First-principles data

Compound, Case, Theory, Magnitude of the largest host-atom displacement from all O in the simulation cell [Å], Total host strain energy E_strain from all O atoms in the cell [eV]
O in-diffusion saddle point at the (0001)-oriented Ru surface, "O adlayer at 15.7 atoms nm⁻², 9 per cell, its weakest-bound atom between the most stable site no deeper than 2.15 Å and the most stable site 2.15–4.3 Å deep, other adatoms left on the surface", rev-vdW-DF2, 0.44, 4.17